PBE+U gives substitutional Mn on the Zn site (Mn(Zn)) (site 2 of 4) in trigonal CdMgO₆Zn₄ [#156] (doped with 25% manganese) a theoretical energy gap between occupied and unoccupied states of 0.000 eV.
PBE+D3 gives Ga2TeSe [P-6m2] a theoretical energy gap between occupied and unoccupied states of 0.059 eV.
DFT-LDA predicts that a neutral Ge vacancy (site 2 of 3) in Ge3Si5 [Cm] (32-atom cell) has a theoretical energy gap between occupied and unoccupied states of 0.000 eV.
DFT (PBE) gives a neutral Si vacancy (site 4 of 4) in SiGe [Pm] (32-atom cell) a theoretical energy gap between occupied and unoccupied states of 0.000 eV.
GFN1-xTB (tight binding) gives substitutional Sb on the Ge site (Sb(Ge)) (next to 4 Ge) in rhombohedral Ge₃Si [#160] (site fraction 1/21) a theoretical energy gap between occupied and unoccupied states of 0.000 eV.
optB86b-vdW predicts that substitutional As on the S site (As(S)) in trigonal Pb₃S₂Se [#164] (site fraction 1/8) has a theoretical energy gap between occupied and unoccupied states of 0.000 eV.
HSE06 hybrid DFT predicts that Fe substituting for Al in AlBN2 [P3m1] (under -1.6% of biaxial strain in the (0001) plane, 1 in 9) has a theoretical energy gap between occupied and unoccupied states of 3.110 eV, a M_tot per cell of 5 Bohr magnetons and a largest single-site spin moment (m_max) of 3.817 Bohr magnetons.
HSEsol predicts that trigonal As₂In₃Sb [#156] has a theoretical energy gap between occupied and unoccupied states of 0.128 eV.
PBE+D3 predicts that trigonal Mg₃Sb₂ [#164] has a theoretical energy gap between occupied and unoccupied states of 0.167 eV.
DFT-LDA predicts that substitutional As on the S site (As(S)) (site 1 of 2) in rhombohedral In₂SSe [#160] (site fraction 1/8) has a theoretical energy gap between occupied and unoccupied states of 0.000 eV.
AM05 predicts that P substituting for Ge (next to 4 Si) in Sn2Si3Ge5 [Imm2] (20% P) has a theoretical energy gap between occupied and unoccupied states of 0.000 eV.
DFT (PBEsol) gives substitutional As on the S site (As(S)) (site 1 of 3) in monoclinic Cu₄Na₂S₃ [#12] (doped with 16.7% arsenic) a theoretical energy gap between occupied and unoccupied states of 0.000 eV.
HSE06+D3(BJ) gives monoclinic Hg₂S₂Te₃Zn₃ [#8] a theoretical energy gap between occupied and unoccupied states of 0.107 eV.
HSE03 gives a neutral Sb antisite on the Bi site (Sb(Bi)) in cubic Bi₃SbY₄ [#221] (periodic cell with 32 atoms) a theoretical energy gap between occupied and unoccupied states of 0.000 eV.
HSE06 hybrid DFT predicts that substitutional Tl on the Hg site (Tl(Hg)) in tetragonal Al₂HgS₄ [#141] (site fraction 1/4) has a theoretical energy gap between occupied and unoccupied states of 0.000 eV.
DFT (PBE) gives orthorhombic AsIn₃NP [#44] a theoretical energy gap between occupied and unoccupied states of 0.022 eV.